Formula & Space group & Case & Functional & Remark & EA [eV] \\
\hline
CsRbO(11-20) surface & R3m & d_slab = 4.1 Å & MGGAC & - & 0.63 \\
ReOF2 & - & bismuth replacing rhenium in a sheet, on 1 of 8 sublattice sites & r2SCAN+rVV10 & doubtful & 6.81 \\
β-Co2As2O7 & C2/m & (110) surface, 5.0 Å film & HLE16 & - & 7.75 \\
Ba2ThAg2Se5 & C2/m & (010) surface, 8.7 Å film & DFT-PBEsol & - & 3.32 \\
CsTlCu2Cl4(010) surface & I222 & d_slab = 7.9 Å & DFT (LDA) & - & 2.70 \\
MgLa2HfO6 & - & (11-20) film, approx. thickness 11 Å, Se instead of the outermost O & HSEsol+SOC & - & 3.87 \\
Y2Ti2O5S2(101) surface & I4/mmm & d_slab = 3.7 Å & HISS & - & 3.75 \\
Ag4TeO5(001) surface & I4/m & d_slab = 3.9 Å & DFT-HSE06 & doubtful: this k-mesh is coarse for a metal & 5.02 \\
RbSnCl3(100) surface & P2_1/m & d_slab = 10.9 Å & OFR2 & - & 2.59 \\
Li2UBr6(110) surface & C2/m & d_slab = 11.4 Å & DFT-PBEsol & - & 4.92 \\
NaSrAs(110) surface & F-43m & d_slab = 7.6 Å & DFT-HSE06 & - & 2.70 \\
K2NiO2 & - & (110) film, approx. thickness 11 Å, Co instead of the outermost Ni & DFT-r2SCAN & - & 2.75 \\
Sr2CdSb2 & Cmc21 & (100) surface, 9.5 Å film & DFT (LDA) & - & 3.52 \\
InAl2NAs2(11-20) surface & P3m1 & d_slab = 9.6 Å & N12-SX & - & 4.07 \\
Ga2AlNP2(100) surface & I-4m2 & d_slab = 3.6 Å & DFT-PBEsol & - & 4.12 \\
HfSn4SSe9 & - & sheet & mBEEF & doubtful & 5.67 \\